First-principles data

B6N3Sb2P in P31m | PET-OMAD-S (machine-learned potential) | E_f: 0.35 eV/atom
Zr2Hf2CN3 in I4/mmm | PBEsol | E_f: -1.76 eV/atom
Ti3CN2 in I4/mmm | PBEsol | E_f: -1.64 eV/atom
NaBaP in P-62m | PBEsol | E_f: -0.81 eV/atom
Hg4SnGeSe8 in C2 | LDA (remark: doubtful: it includes the strain energy of another functional's geometry) | E_f: -0.20 eV/atom
NaLiNb2O6 in R3m | PBEsol | E_f: -2.59 eV/atom
InGaAsSb in Pm | SevenNet-0 (machine-learned potential) | E_f: -0.19 eV/atom
CdZn2O3 in P31m | LDA (remark: doubtful: it includes the strain energy of another functional's geometry) | E_f: -1.49 eV/atom
CoNi3GeSi3 in Pm | LDA | E_f: -0.49 eV/atom
FeWCoNi in Cmme | PBE (remark: doubtful: it includes the strain energy of another functional's geometry) | E_f: -0.01 eV/atom
ilmenite-type MgGeO3 | LDA | E_f: -2.51 eV/atom; vs measured: MgGeO3 (phase not stated): formation enthalpy -1208.3 kJ/mol (298 K)
PbGeF4 in P21 | r2SCAN+rVV10 (remark: doubtful: it relaxed to a cell whose proportions differ from the given one's by over 8%) | E_f: -2.41 eV/atom
CsTlClI in P4mm | PET-OMat-S+D3(BJ) (machine-learned potential) | E_f: -1.52 eV/atom
NiAsSe in P213 | PBE | E_f: -0.29 eV/atom
HfGe5N4O6 in Cm | LDA (remark: doubtful: it includes the strain energy of another functional's geometry) | E_f: -1.44 eV/atom
ordered Ge0.5Si0.5O2 in P2/c | PBE | E_f: -2.01 eV/atom